Computed values

| formula | symmetry | system | method | calculated VBM–CBM gap [eV] | observed |
|---|---|---|---|---|---|
| ScGe2SbS5 | P3m1 | - | PBE0 | 1.7 | - |
| GaTe | - | two-dimensional (2D) nanosheet, in-plane uniaxial ε = +1%, ⊥ shortest lattice translation | HSE06@PBE | 2.1 | - |
| AgCrO₂ | C2/m, no. 12 | using the NaCrO₂ cell parameters | RPBE | 0.8 | unstrained AgCrO2 (R-3m): band gap 1.68 eV |
| Hf₃ZrO₈ | P4̄m2, no. 115 | -1% (100) biaxial strain | HSE06@PBE | 6.3 | - |
| BaFe2TiO6 | R3 | - | DFT-PBEsol | 0.7 | - |
| Al₂PAs | R3m, no. 160 | - | PBE+D3(BJ) | 1.4 | - |
| AlB₂N₃ | P6̄m2, no. 187 | at a pressure of 4 GPa | PBEsol+D3(BJ) | 0.0 | - |
| Al₃Se₂S | - | two-dimensional (2D) nanosheet | HSE06@PBE | 2.8 | - |